{"compound": "the reaction acac* + NH3* → Hacac* + NH2* on Ni(111)", "system": "Hacac: acetylacetone (enol), acac: acetylacetonate", "method": "RPBE//rev-vdW-DF2", "activation energy relative to the separately adsorbed reactants [eV]": 1.08}
{"compound": "amorphous ternary oxide containing indium and zinc in a mole ratio of 1 to 3", "system": "In atom (bonded to 6 O; 3.77 Å from the defect) at an O vacancy (charge 0; the missing O was bonded to 1 In and 3 Zn; nearest metals Zn at 1.7 Å, In at 1.9 Å, Zn at 2.1 Å, Zn at 2.4 Å and Zn at 3.2 Å)", "method": "r²SCAN", "remark": "such values missed their lab check, which had only other elements; a learned potential made the glass; it may ionize in a larger cell", "quadrupole coupling constant C_Q of ¹¹⁵In [MHz]": -118, "EFG asymmetry parameter η": 0.88}
{"compound": "reaction CH₃C* + O* → CH₂C* + OH* on the Rh(211) surface", "method": "optB88-vdW//rev-vdW-DF2", "remark": "not checked against measurements", "reaction energy with each species adsorbed separately [eV]": -0.08}
{"compound": "gas-phase dissociative ionization e⁻ + Hf(NMe2)2(OEt) → Hf(NMe2)2⁺ + OEt + 2 e⁻", "method": "r2SCAN-D4//ωB97X-D3(BJ)", "remark": "not checked against measurements; a structure keeps a stray imaginary mode", "thermochemical threshold E_th(0 K) [eV]": 10.56}
{"compound": "gas-phase dissociative ionization e⁻ + Et2S2 → CH3CH2SSCH2CH2 + H⁺ + 2 e⁻", "system": "parent molecule: diethyl disulfide", "method": "ωB97M-V//ωB97X-D3(BJ)", "remark": "not checked against measurements", "thermochemical threshold E_th(0 K) [eV]": 17.71}
{"compound": "amorphous ternary oxide containing indium and gallium in a mole ratio of 3 to 1", "system": "O atom (neighbours In at 2.08 Å (which has 4 O), In at 2.09 Å (5 O), In at 2.63 Å (6 O); 3.28 Å from the defect) at an O vacancy (charge 0; the missing O was bonded to 3 In and 1 Ga; nearest metals In at 1.9 Å, In at 2.2 Å, In at 2.5 Å, Ga at 3.1 Å and Ga at 3.5 Å)", "method": "LAK ΔSCF on r2SCAN geometries", "remark": "not checked against measurements; a learned potential made the glass; it may ionize in a larger cell; includes a lasting rearrangement of the glass", "oxygen 1s core-level binding energy minus its mean value in the film without defects [eV]": -1.58}
{"compound": "tetragonal niobium arsenide (NbAs)", "space_group": "I4₁md", "system": "freestanding (001) thin film (t = 0.59 nm), 4-atomic-layer slab, asymmetric termination, ordered F adsorption on the Nb-terminated top side at a coverage of 8.3 × 10¹⁴ atoms/cm²", "method": "r²SCAN", "remark": "magnetic here, unlike the bulk, perhaps spuriously", "relaxed interlayer spacing d_1,2 (layers numbered from the top) [Å]": 1.033, "relaxed interlayer spacing d_2,3 (layers numbered from the top) [Å]": 1.965, "relaxed interlayer spacing d_3,4 (layers numbered from the top) [Å]": 1.027}
{"compound": "clean m-HfO₂(-111) surface with an adsorbed Mo_2 cluster", "system": "putative global minimum, unreacted with the surface", "method": "PBEsol", "remark": "the same calculation in r2SCAN+rVV10 missed its lab check", "energy per metal atom referenced to the bulk phase of the metal [eV]": 3.37, "E_b = (E_slab + n E_atom − E_cluster/slab)/n [eV]": 3.75}
{"compound": "pair of neutral Lu and Ir atoms in vacuum", "system": "spin treatment: unrestricted, state: lowest found", "method": "scalar-relativistic Hartree-Fock", "remark": "unlike r2SCAN's", "difference between the numbers of majority- and minority-spin electrons at 0.8 Å": 0.00, "difference between the numbers of majority- and minority-spin electrons at 1 Å": 2, "difference between the numbers of majority- and minority-spin electrons at 1.1 Å": 2, "difference between the numbers of majority- and minority-spin electrons at 2 Å": 2}
{"compound": "Er-doped wurtzite AlN with Er on 33.3% of cation sites", "system": "zero stress, one Al₃₂Er₁₆N₄₈ special quasirandom structure (SQS)", "method": "r²SCAN", "remark": "the same calculation in HSE06 missed its lab check; 4f levels left out", "calculated bandgap energy (counting any defect levels) [eV]": 3.3}
{"compound": "gas-phase dissociative electron attachment e⁻ + MgCl(NHtBu) → MgCl + NHtBu⁻", "method": "PBE0-D3(BJ)//ωB97X-D3(BJ)", "remark": "not checked against measurements", "thermochemical threshold E_th(0 K) [eV]": 2.48}
{"compound": "pair of neutral Cr and Tc atoms in vacuum", "system": "lowest electronic state located, positive if the negative end points away from Tc", "method": "scalar-relativistic r2SCAN", "electric dipole moment at an internuclear distance of 0.6 Å [D]": -0.50, "electric dipole moment at an internuclear distance of 0.7 Å [D]": -1.35, "electric dipole moment at an internuclear distance of 0.8 Å [D]": -1.04, "electric dipole moment at an internuclear distance of 0.9 Å [D]": -1.07, "electric dipole moment at an internuclear distance of 1 Å [D]": -1.03, "electric dipole moment at an internuclear distance of 1.1 Å [D]": -0.79}
{"compound": "Ru", "space_group": "P63/mmc", "system": "(6-1-50) surface, unreconstructed, terrace ending in a close pair of planes, vicinal to (10-10), lowest-energy edge termination in PBEsol, whose least coordinated atom is Ru with 7 neighbours", "method": "r2SCAN+rVV10 on rescaled PBEsol geometries", "remark": "not checked against measurements; run without spin, though a magnetic state lies lower", "work function [eV]": 4.7, "experimental value": "Ru (hcp, P63/mmc): work function 4.52 eV (photoelectric)"}
{"compound": "4H-SiC", "space_group": "P63mc", "system": "Si on C's site next to interstitial H, 4H polytype, charge 0, spin 1/2, on the hexagonal site of C, about Cs symmetry, nucleus: Si with 3 C at 1.85 to 1.88 Å and 1 Si at 2.19 Å, 3.81 Å from the atom with the most spin", "method": "PBEsol on HSE06 geometries", "remark": "this charge is never the stable one", "Voronoi atomic spin population ρ [electrons]": 0.127}
{"compound": "beta-Si₃N₄", "system": "(B_Si + P_Si) complex, charge 0, atom: P with 4 N at 1.63 to 1.69 Å, part of the defect", "method": "HSE06 ΔSCF on r2SCAN geometries", "remark": "such values missed their lab check, which had only other elements", "P 2p core-level binding energy shift relative to substitutional P on the Si site in charge state +1 [eV]": -0.78}
{"compound": "bare (111)-oriented copper surface", "system": "ordered monolayer of the phosphonic acid C11H23O3P (R-PO(OH)2 → RPO3H* + ½ H2, R = undec-10-enyl)", "method": "optB88-vdW on rev-vdW-DF2 geometries", "remark": "not checked against measurements; a small difference, which magnifies errors", "ΔE per added molecule (3.64 → 4.55 molecules/nm², ΔE < 0 favorable) [eV]": -2.8, "ΔE per added molecule (4.55 → 5.21 molecules/nm², ΔE < 0 favorable) [eV]": -2.5}
{"compound": "cubic Laves phase Rh₂La", "system": "r2SCAN-relaxed structure", "method": "LAK + Boltzmann transport with a constant relaxation time", "remark": "the same calculation in r2SCAN missed its lab check on Hall coefficients for a constant mean free path", "295 K ordinary Hall coeff. (low field, − for electrons, + for holes) [×10⁻¹⁰ m³/C]": 2.63}
{"compound": "reaction GaHI⁺(g) → GaI(g) + H⁺(g)", "method": "ωB97M-V//ωB97X-D3(BJ)", "remark": "not checked against measurements", "dissociation energy D_0 [eV]": 7.30}
{"compound": "low-cristobalite SiO₂(101) carrying 4.9 single (Q³) SiOH groups per 100 Å²", "system": "reaction O-H* + GeCl4 → O-GeCl3* + HCl (first ligand exchange), 1.63 nm² supercell", "method": "HSE06-D3(BJ)//r2SCAN+rVV10 with a CCSD(T) cluster correction", "remark": "r2SCAN+rVV10 missed its lab check on barriers; a higher saddle may lie on the way", "reaction barrier with respect to the adsorbed initial state [eV]": 0.92, "ΔE‡ relative to separated reactants [eV]": 0.44, "reverse barrier height measured from the adsorbed product state [eV]": 1.05, "overall activation energy (maximum energy increase from any state to any later state, including desorption) [eV]": 0.92}
{"compound": "Ga₂O₃ (amorphous)", "system": "O atom (bonded to 3 Ga at 1.85 to 1.99 Å), undefected host, quenched structure no. 2", "method": "r2SCAN with semicore states", "remark": "such values missed their lab check; a learned potential made the glass", "C_Q(¹⁷O) [MHz]": 5.08}
{"compound": "COS on a free-standing MoS₂ monolayer", "system": "molecularly adsorbed at 0.72 per nm²", "method": "RPBE-D3//r2SCAN+rVV10", "remark": "not checked against measurements", "energy of adsorption, negative when adsorption is favorable [eV]": -0.23}
{"compound": "diamond cubic Si", "system": "(B_Si + V_Si) complex, charge 0, spin 1/2, about Cs symmetry, nucleus: Si with 4 Si at 2.36 Å, 5.89 Å from the atom with the most spin", "method": "PBEsol on HSE06 geometries", "Voronoi atomic spin population ρ [electrons]": 0.012}
{"compound": "cubic In₂O₃", "system": "(Hᵢ + Oᵢ) complex, charge 0, spin 1/2, about C1 symmetry, nucleus: In with 7 O at 2.16 to 2.39 Å and 1 H at 2.43 Å, 2.18 Å from the atom with the most spin", "method": "r2SCAN on HSE06 geometries", "remark": "this charge is never the stable one", "quadrupolar coupling constant C_Q of ¹¹⁵In [MHz]": 95.5, "Voronoi atomic spin population ρ [electrons]": -0.002}
{"compound": "cubic Mo", "space_group": "Im-3m", "system": "W_Mo center", "method": "r2SCAN + defect scattering theory", "remark": "spin-orbit coupling would change it", "dρ_0/dc (c → 0) [μΩ cm per at.%]": 0.050}